Simulation summary

Within LDA, the (22-1) surface plane of Hf₅N₂ (hafnium nitride) in C2/c, No. 15 is found to have a surface energy of 2.25 J/m².
Within r²SCAN, the (0001) surface plane of RbCd₄As₃ (rubidium cadmium arsenide) in R-3m, No. 166 is found to have a surface energy of 0.39 J/m².
a (100)-oriented Ta₈Rh₇GaSr₁₆O₄₈ surface in I4/m, No. 87 was studied in r²SCAN, where its surface energy equals 1.55 J/m².
The (011) surface of Ag2VO2(AsO4) in P-1 was studied in r²SCAN, where its surface energy equals 0.29 J/m².
a (110)-oriented intermetallic Fe₃CoAl₄ surface in I4/mmm, No. 139 was studied in r²SCAN, where its surface energy equals 2.04 J/m².
Within r2SCAN+U, a (110)-oriented monoclinic MoGd₂O₆ surface is found to have a surface energy of 0.90 J/m².
a (101)-oriented Sr₂BaSiO₅ surface in I4/mcm, No. 140 was studied in r²SCAN, where its surface energy equals 1.03 J/m².
Within r²SCAN, the (2-1-11) surface plane of Hf₆C (hafnium carbide) in P-31m, No. 162 is found to have a surface energy of 2.01 J/m².
The (131) surface plane of HfTa₅C₆ (hafnium tantalum carbide) in C2/m, No. 12 was studied in r²SCAN, where its surface energy equals 1.77 J/m².
Within rev-vdW-DF2, the (0001) surface of La4N3 in R-3m is found to have a surface energy of 0.65 J/m².
Within r²SCAN, the (010) surface plane of Mo₂Ni₆P₃ (molybdenum nickel phosphide) in Pmmn, No. 59 (no spin) is found to have a surface energy of 1.99 J/m².
a (100)-oriented Zr₅Ge₂Sb₂ surface in Cmce, No. 64 was studied in r²SCAN, where its surface energy equals 0.87 J/m².